rhombohedral GeBiSbS4 (R3m, rhombohedral), ε_biax = -1% in the (0001) plane | DFT (LDA) | energy relative to the unstrained structure: 1.575 meV per atom | half-trace of the in-plane stress tensor (compression negative): -1.142 GPa
trigonal AlInCu2O4 (P-3m1, trigonal), -1% axial strain in the [0001] direction | MACE-MPA-0 (machine-learned potential) | energy relative to the unstrained structure: 1.241 meV per atom | uniaxial stress (+ tensile, − compressive): -3.250 GPa
BeMg3Hg3S7 (R3m), +0.5% biaxial strain in the (0001) plane | PET-OMAD-S (machine-learned potential) | energy relative to the unstrained structure: 0.297 meV per atom | half-trace of the in-plane stress tensor (compression negative): 0.423 GPa
AlTaS4 (Cmmm), +2% uniaxial strain along [100] | MACE-MPA-0 (machine-learned potential) | energy relative to the unstrained structure: 4.845 meV per atom | uniaxial stress (+ tensile, − compressive): 3.697 GPa
FePtNi6 (Pmm2), -1.5% biaxial strain in the (001) plane, other dimensions held | EAM (force field) | energy relative to the unstrained structure: 6.369 meV per atom | half-trace of the in-plane stress tensor (compression negative): -6.356 GPa
BaSiO3 (Amm2), -1% biaxial strain in the (001) plane | DFT-PBEsol (remark: doubtful) | energy relative to the unstrained structure: 2.330 meV per atom
Mg3Zn3Al4N8 (C2), -1.5% uniaxial strain along [010] | DFT-PBEsol | energy relative to the unstrained structure: 1.495 meV per atom | uniaxial stress (+ tensile, − compressive): -2.850 GPa
orthorhombic Zn3Cd2Se4Te (Imm2, orthorhombic), (001) plane strained biaxially by +3%, remaining dimensions unchanged | DFT-PBE | energy relative to the unstrained structure: 14.03 meV per atom | half-trace of the in-plane stress tensor (compression negative): 2.763 GPa
monoclinic CrTaP8 (C2, monoclinic), ε_biax = +2% in the (001) plane | PET-OMat-S (machine-learned potential) | energy relative to the unstrained structure: 12.15 meV per atom | half-trace of the in-plane stress tensor (compression negative): 5.450 GPa
RbBr (Pm-3m), +1% biaxial strain in the (001) plane | optB88-vdW | energy relative to the unstrained structure: 0.980 meV per atom | half-trace of the in-plane stress tensor (compression negative): 0.439 GPa
tetragonal ordered Ta0.75Nb0.25C (I4/mmm, tetragonal), -2.25% axial strain in the [100] direction | PET-MAD-S 1.6 (machine-learned potential) | energy relative to the unstrained structure: 11.55 meV per atom | uniaxial stress (+ tensile, − compressive): -15.26 GPa
rhombohedral SnTiCd2O6 (R3, rhombohedral), ε_biax = +2% in the (0001) plane | PET-OMAD-S (machine-learned potential) | energy relative to the unstrained structure: 8.956 meV per atom | half-trace of the in-plane stress tensor (compression negative): 5.724 GPa
B20 MnSi (P213), +0.8% uniaxial strain along [111] | MACE-MPA-0 (machine-learned potential) | energy relative to the unstrained structure: 0.666 meV per atom | uniaxial stress (+ tensile, − compressive): 2.259 GPa
orthorhombic Zr5CaBa4O15 (Cmmm, orthorhombic), +1% axial strain in the [001] direction | rigid-ion Morse (force field) | energy relative to the unstrained structure: 1.549 meV per atom | uniaxial stress (+ tensile, − compressive): 3.351 GPa
tetragonal SnSiTe (P4/nmm, tetragonal), ε_biax = +2.4% in the (001) plane | r2SCAN+rVV10 (remark: doubtful) | energy relative to the unstrained structure: 11.61 meV per atom
SnGeBi4Te8 (C2/m), -1.5% biaxial strain in the (001) plane | MACE-MPA-0 (machine-learned potential) | energy relative to the unstrained structure: 2.093 meV per atom | half-trace of the in-plane stress tensor (compression negative): -0.691 GPa
tetragonal Ti2PbSrO6 (P4/mmm, tetragonal), ε_biax = +1% in the (001) plane | DFT-PBE | energy relative to the unstrained structure: 2.230 meV per atom | half-trace of the in-plane stress tensor (compression negative): 3.123 GPa
Fe2PtNi5 (Pmmm), -1.2% biaxial strain in the (100) plane | EAM (force field) | energy relative to the unstrained structure: 1.681 meV per atom | half-trace of the in-plane stress tensor (compression negative): -2.053 GPa
rhombohedral ordered Ge0.25Si0.75 (R3m, rhombohedral), ε_biax = +4.5% in the (0001) plane | Tersoff (force field) | energy relative to the unstrained structure: 50.20 meV per atom | half-trace of the in-plane stress tensor (compression negative): 8.095 GPa
hexagonal CdSe, +3% [0001] uniaxial strain, lateral dimensions fixed | MACE-MPA-0 (machine-learned potential) | energy relative to the unstrained structure: 5.652 meV per atom | uniaxial stress (+ tensile, − compressive): 1.961 GPa
10H-ZnS, -3% axial strain in the [11-20] direction | PET-OMat-S (machine-learned potential) | energy relative to the unstrained structure: 5.355 meV per atom | uniaxial stress (+ tensile, − compressive): -2.879 GPa
wurtzite AlSb (P63mc, hexagonal), ε_biax = -1.5% in the (10-10) plane | DFT-PBEsol | energy relative to the unstrained structure: 4.599 meV per atom | half-trace of the in-plane stress tensor (compression negative): -1.669 GPa
rhombohedral Sn2ZnMgO6 (R3, rhombohedral), ε_biax = -1% in the (0001) plane | rigid-ion Morse (force field) | energy relative to the unstrained structure: 2.484 meV per atom | half-trace of the in-plane stress tensor (compression negative): -3.551 GPa
tetragonal BiTaNa2O6 (P4/mmm, tetragonal), -2% axial strain in the [100] direction | MACE-MPA-0 (machine-learned potential) | energy relative to the unstrained structure: 5.486 meV per atom | uniaxial stress (+ tensile, − compressive): -6.681 GPa